Computed values

Formula  Case  Functional  Remark  Electron energy at which the ionization cross section peaks [eV]
gaseous GeCl4  name: germanium tetrachloride  binary-encounter-Bethe (BEB) theory on G0W0 levels//ωB97X-D3(BJ)  not checked against measurements  68
gaseous PhCN  name: benzonitrile  binary-encounter-Bethe (BEB) theory on G0W0 levels//ωB97X-D3(BJ)  not checked against measurements  76
gaseous BiPh3  name: triphenylbismuth  binary-encounter-Bethe (BEB) theory on G0W0 levels//ωB97X-D3(BJ)  not checked against measurements  68
gaseous CHBr2  name: dibromomethyl radical  binary-encounter-Bethe (BEB) theory on G0W0 levels//ωB97X-D3(BJ)  not checked against measurements  63